Crystal & System & Functional & Shortest bond from adsorbate Cl to surface Ga [Å] & Largest change in Si-Cl bond length on adsorption [Å] \\
\hline
Si(CH3)3Cl/GaP(110) (clean surface) & coverage 0.80 per nm², intact & r²SCAN+rVV10 & 2.62 & 0.056 \\